Task: estimate the r2SCAN result for CoMnO3(OH) (Pmn2_1).
Answer: compression modulus 210 GPa

Task: estimate the r2SCAN+rVV10 result for Mn2GeTe4 (P-4m2).
Answer: maximum local moment m_max 4.08 μB, volume magnetization μ0M 0.00 T and energy of the lowest non-ferromagnetic order relative to the ferromagnetic state -441 meV per magnetic atom

Q: What does HSE06 give for rhombohedral double perovskite Ba2BiSbO6?
A: The calculated bandgap is 2.87 eV.

Q: What does r2SCAN give for AuGeNbO5 (P-3)?
A: The calculated bandgap is 0.54 eV.